DFT results

[r2SCAN+rVV10] Nb2O5 in the amorphous state, reaction Nb-O + NH3 → Nb-NH2 + H-O of one molecule with one Nb-O bond, at one 1.84 Å bond picked for a low transition state, with the attacked Nb bonded to 5 O, and the leaving O to 2 Nb at an angle of 132° to the bond, with the molecule beside it, before it reacts (remark: a learned potential made the glass; other bonds change too): q_Bader(attacked Nb) = 2.81 e, AIM charge on the departing oxygen atom = -1.09 e, Bader charge q of the N from the incoming molecule = -1.26 e, Bader charge of the transferred hydrogen = 0.47 e